Computed values

formula	space group	method	result
Zr5NiSb3	P63/mcm	a learned potential, quasi-harmonic to first order, on a structure that the potential relaxed and DFT didn't	thermal expansion coefficient along the c axis at room temperature from a machine-learned potential 13.2 10⁻⁶/K
tetragonal Al4 P3 Si9	P-4m2, #115	PBEsol, quasi-harmonic to first order	PBEsol coefficient of linear thermal expansion (CLTE) at room temperature, averaged over the three axes 2.2 10⁻⁶/K; DFT-PBEsol average linear TEC in the range 300–1000 K 3.2 10⁻⁶/K; Grüneisen γ (PBEsol, 300 K) 0.33; isochoric thermal pressure coefficient at room temperature calculated with the PBEsol functional 0.55 MPa/K